PET-MAD-S 1.6 (machine-learned potential) gives Pb substituting for In in chalcopyrite CuInSe2 (I-42d) (1 in 8) a substitution energy E<sub>sub</sub> of 1.14 eV. PBEsol+D3(BJ) predicts that Ga<sub>2</sub>NP (P3m1) has a density of states within about 0.2 eV of the Fermi energy of 0.080 states/eV per atom. PBE predicts that a (10-10) film of ZrN (zirconium nitride) (thickness of about 8 Å, with substitution of the outermost Zr by Ta) has a calculated energy gap of 0.00 eV. PBE gives Ba2CaHf2ZrO9 (Amm2) a ΔE<sub>f</sub> of -3.31 eV/atom. PBEsol predicts that a sheet of ordered Zr<sub>0.5</sub>Ti<sub>0.5</sub>SeTe (remark: doubtful) has a work function Φ of 5.06 eV. HSE06 gives Al3P2As (Cm) a calculated energy gap of 2.53 eV. MACE-MPA-0 (machine-learned potential) predicts that Sc<sub>3</sub>Al<sub>2</sub>InN<sub>6</sub> (scandium aluminum indium nitride) (C2/m) has a K<sub>0</sub> of 210 GPa. PBE gives ordered Sn<sub>0.5</sub>Ge<sub>0.25</sub>Si<sub>0.25</sub> (11-20) (R3m) (slab thickness 4.3 Å, H-passivated) a surface energy γ relative to the bulk crystal and gas-phase H<sub>2</sub> of 0.328 J m-2.